compound & case & method & remark & initial-state Mg 2p binding-energy shift from the perfect crystal (mean over 9 atoms 3.0 Å from the defect's centre) [eV] \\
\hline
magnesium monoxide & platinum incorporated on the magnesium sublattice, charge state +2 & r2SCAN & such values missed their lab check, which had only other elements; the frozen core may make Mg's shifts 10 to 20% too large & 0.84 \\